DFT results

Rb2CmBr6 in P-3m1 was studied in r²SCAN+rVV10, where its net magnetic moment equals 6 μB per formula unit, its magnetisation μ0M equals 0.23 T and its spin polarization at the Fermi level equals 99 %.

rhombohedral Pa4CmO10 in R-3m was studied in DFT (r2SCAN), where its net magnetic moment equals 0.00 μB per formula unit.

Within r²SCAN+rVV10, monoclinic CmBr2Cl in Pm is found to have a net magnetic moment of 0.00 μB per formula unit.

Within r²SCAN+U, orthorhombic BiFe2CmO6 in Pmc21 is found to have a net magnetic moment of 0.00 μB per formula unit.

trigonal NpCm2O6 in P-3m1 was studied in r²SCAN+U, where its net magnetic moment equals 15 μB per formula unit, its magnetisation μ0M equals 1.46 T and its spin polarization at the Fermi level equals 100 %.

tetragonal KNaCmTaO5 in P4/nmm was studied in DFT (r2SCAN), where its net magnetic moment equals 0.00 μB per formula unit.

monoclinic CmZr2F12 in C2/m was studied in DFT (r2SCAN), where its net magnetic moment equals 6 μB per formula unit, its magnetisation μ0M equals 0.35 T and its spin polarization at the Fermi level equals 100 %.

CmFePO in P4/nmm was studied in DFT (r2SCAN), where its net magnetic moment equals 0.00 μB per formula unit.

trigonal PuCm2O6 in P-3m1 was studied in DFT (r2SCAN), where its net magnetic moment equals 16 μB per formula unit, its magnetisation μ0M equals 1.57 T and its spin polarization at the Fermi level equals 100 %.

rhombohedral PuCm6O12 in R-3 was studied in DFT (r2SCAN), where its net magnetic moment equals 44 μB per formula unit, its magnetisation μ0M equals 1.78 T and its spin polarization at the Fermi level equals 100 %.

Within r²SCAN+rVV10, monoclinic K3CmAs2S8 in C2/c is found to have a net magnetic moment of 7 μB per formula unit and a magnetisation μ0M of 0.22 T.

Within r²SCAN+U, SrMn4Cm3O12 in Pm is found to have a net magnetic moment of 6 μB per formula unit, a magnetisation μ0M of 0.30 T and a spin polarization at the Fermi level of -100 %.

triclinic Rb8CmO6 in P-1 was studied in r²SCAN+rVV10, where its net magnetic moment equals 6 μB per formula unit and its magnetisation μ0M equals 0.21 T.

CeAl2CmO6 in Imm2 was studied in r²SCAN+U, where its net magnetic moment equals 6 μB per formula unit and its magnetisation μ0M equals 0.66 T.

Within DFT (r2SCAN), orthorhombic AlCm3S6 in Cmc21 is found to have a net magnetic moment of 0.00 μB per formula unit.

La4CmN5 in I4 was studied in DFT (r2SCAN), where its net magnetic moment equals 0.00 μB per formula unit.

Within r²SCAN+rVV10, rhombohedral Ba3InCmS6 in R-3c is found to have a net magnetic moment of 0.00 μB per formula unit.

Within r²SCAN+rVV10, rhombohedral CmH2At in R-3m is found to have a net magnetic moment of 0.00 μB per formula unit.

Within DFT (r2SCAN), CmSi2 in I41/amd is found to have a net magnetic moment of 0.00 μB per formula unit.

Within DFT (r2SCAN), rhombohedral Gd3CmZr4O14 in R-3m is found to have a net magnetic moment of 14 μB per formula unit and a magnetisation μ0M of 0.55 T.

monoclinic RaCm2F8 in C2/m was studied in DFT (r2SCAN), where its net magnetic moment equals 0.00 μB per formula unit.

tetragonal Sr2MnCrCmO7 in I4mm was studied in r²SCAN+U, where its net magnetic moment equals 7.58 μB per formula unit, its magnetisation μ0M equals 0.60 T and its spin polarization at the Fermi level equals -61 %.

tetragonal KCmTe4 in P4/nbm was studied in r²SCAN+rVV10, where its net magnetic moment equals 0.00 μB per formula unit.

orthorhombic YbCmSe3 in Cmcm was studied in r²SCAN+rVV10, where its net magnetic moment equals 6.14 μB per formula unit, its magnetisation μ0M equals 0.56 T and its spin polarization at the Fermi level equals 73 %.